First-principles data

Calculations on a defect pair of substitutional silver and hydrogen in an interstitial position in c-Si (charge 0, spin 1, about C3v symmetry, nucleus: Si with 4 Si at 2.34 to 2.36 Å, 3.71 Å from the atom with the most spin, mean of 9 alike) with r²SCAN on HSE06 geometries (remark: not fully relaxed; the isotropic part lacks core polarization) yield a Si-29 contact hyperfine constant of -10.8 MHz and an A_dip(²⁹Si) (A∥ = A_iso + 2A_dip) of -1.98 MHz.
With DD-PBE0 on HSE06 geometries, we obtain for a cadmium dopant on a silicon site in 4H-SiC (P63mc, no. 186) (4H polytype, charge +1, spin 3/2, on the hexagonal site of Si, about C3v symmetry, nucleus: Si with 4 C at 1.86 to 1.89 Å, 1.86 Å from the atom with the most spin, mean of 6 alike) (remark: the isotropic part lacks core polarization) a Si-29 contact hyperfine constant of 7.37 MHz and an A_dip(²⁹Si) (A∥ = A_iso + 2A_dip) of -0.40 MHz.